LaGaSb2 [I-42d]; DFT-r2SCAN; magnetization M 0.00 μB/atom